formula  space group  functional  density [g/cm^3]  avg. NN distance rNN [Å]  unit-cell parameter a [Å]  lattice constant b [Å]  unit cell dimension c [Å]  mean Sb-site bond distance (CN = 6) [Å]
Sb3N5  Cmcm  DFT-PBEsol  6.573  2.058  4.013  10.57  10.37  2.130